Calculated properties

With RPA@PBEsol//r2SCAN+rVV10, we obtain for SiCl4 on the TiN(111) surface with a full monolayer of O substituting for the next N layer (molecular adsorption, coverage 1.08 nm⁻²) (remark: not checked against measurements; an idealized termination) a binding energy to the surface (negative if bound) of -0.37 eV.
With LC-ωPBE, we obtain for an As dangling bond (back-bonds to one As, one Ga and one In) near Al2O3 on In0.5Ga0.5As(001) with an As-terminated surface (1.4 Å into the In0.5Ga0.5As from interface 2, the lower As-terminated (001) face of In0.5Ga0.5As against Al2O3, total charge 0, reaction: among the atoms of As• + HCl, a step that breaks As-H and forms As-H) (remark: one path at one site in one model; a more direct path may be much lower; the dangling bond's spin starts on another atom; not checked against measurements) an E_TS relative to neutral DB + HCl(g) of 0.70 eV.
Calculations on the reaction O-H* + HfCl4 → O-HfCl3* + HCl at a full inhibitor layer of acetic acid (bound by AcOH + OH* → C2H3O2* + H2O; 3.4 per nm²) on amorphous WO3 with 4.1 OH per nm² (a model of tungsten's native oxide) (1.46 nm² cell) with r2SCAN+rVV10 (remark: not checked against measurements; one patch of a glass that a learned potential made) yield a reaction energy with the products still adsorbed, referenced to the separated reactants of -0.72 eV and a ΔE_rxn (separated reactants → separated products) of -0.40 eV.
Calculations on P_In in indium gallium zinc oxide (R3m, rhombohedral) (modeled as ordered, q = +2 defects at 1E20/cm³, no phonon scattering by electrons or holes) with PBEsol (partly with r2SCAN force constants) + T-matrix and Boltzmann transport (remark: the same calculation in r2SCAN missed its lab check on dopants that give free carriers; the real, disordered material conducts heat much less well) yield an average mass-only phonon-defect scattering rate at 0.5 THz of 0.0086 ns⁻¹, an average mass-only phonon-defect scattering rate at 1 THz of 0.13 ns⁻¹, an average mass-only phonon-defect scattering rate at 1.5 THz of 0.66 ns⁻¹, an average mass-only phonon-defect scattering rate at 2 THz of 1.4 ns⁻¹, an average mass-only phonon-defect scattering rate at 3 THz of 10 ns⁻¹ and an average mass-only phonon-defect scattering rate at 4 THz of 24 ns⁻¹.
With r2SCAN+rVV10//rev-vdW-DF2, we obtain for *AlHF → *AlF + *H on the Al/Rh-terminated RhAl(110) facet (remark: this method puts whole depositions too far uphill; a bond is so stretched that an adsorbate may be little more than its pieces) a reaction energy with each species adsorbed separately of -0.12 eV.
Calculations on the gas-phase reaction Ru(acac)3 + H2 → RuH(acac)2 + Hacac (acac: acetylacetonato) with PBE0-D3(BJ) (remark: not checked against measurements; oxidative addition wasn't searched) yield a single-step enthalpy barrier at 298 K from separated reactants of 93.9 kJ/mol and an entropy of the transition state relative to the separated reactants at 298 K and 1 bar, single step of -106 J/(mol K).
With r2SCAN+rVV10//rev-vdW-DF2, we obtain for HCO* → CO* + H* on Mo(321) (remark: not checked against measurements) a reaction energy with each species adsorbed separately of -0.46 eV.
Calculations on interstitial C in B-Nb2O5 (C2/c) (with the pure elements as reservoirs) with r2SCAN with HSE06 band edges (remark: a lower state may be missing; not checked against measurements) yield a ΔH_f (E_F = E_VBM + E_g/2) of -1.47 eV and an equilibrium charge state for a mid-gap Fermi level of 4 e.
Calculations on the reaction SiH2Cl* → SiH* + HCl(g) (elimination from an adsorbed fragment; the group's Cl leaves with one of its own H atoms) at the two atoms of one dimer (Ge-SiH2Cl and Ge-H) on otherwise H-covered Si(001)-2×1 (2.36 nm² cell) with ωB97M-V//r2SCAN+rVV10 with a CCSD(T) cluster correction (remark: not checked against measurements) yield a ΔE_rxn (separated products) of 2.85 eV, a ΔE_r to the adsorbed product state, prior to desorption of 2.65 eV and a product desorption energy of 0.20 eV.
With a collision-limit estimate on PBE0-D3(BJ), we obtain for the gas-phase reaction GaMe3(OMe2) → GaMe3 + Me2O (remark: not checked against measurements) a log10 of an upper bound on the high-pressure rate constant in s⁻¹ at 200 °C of 12.7.
With transition-state theory on r2SCAN+rVV10, we obtain for the reaction Hf(NMe2)4 → Hf(NMe2)3* + NMe2* (Hf(NMe2)4 = tetrakis(dimethylamido)hafnium) at a full inhibitor layer of iodoethane (bound by EtI → C2H4* + I* + ½ H2; 2.7 per nm²), less one molecule per cell, on bare W(110) (1.48 nm² cell, gas at 10 Pa) (remark: not checked against measurements; from a constrained structure, not a true saddle; the inhibitors move aside, over an unknown barrier; the reference layer relaxed to a lower form; with estimated vibrations) a log10 of the frequency factor for reaction of the adsorbed molecule in s⁻¹ at 250 °C of 8.2 and a log10 of the forward rate constant from the adsorbed state (s⁻¹) at 250 °C of 0.9.
Calculations on polar orthorhombic (Pca21) HfO2 with uncompensated vacancies on 1.56% of the O sites (clamped to the polar phase's (001) plane at +2% biaxial strain, in its own lowest orientation, Hf32O63 cell) with r2SCAN+rVV10 yield an ECN of Hf of 6.6, an average bond length of Hf of 2.139 Å, an ECN of O of 3.4 and an average bond length of O of 2.139 Å.